Simulation summary

According to HSE06 hybrid DFT, Mo on Al's site in alpha-Al2O3 (R-3c) (charge -1, spin 1, about C3 symmetry, nucleus: Mo with 6 O at 2.10 to 2.12 Å, part of the defect and with the most spin) (remark: not checked against measurements) has a ⁹⁵Mo quadrupolar coupling constant CQ of 6.57 MHz and a η_EFG of 0.00.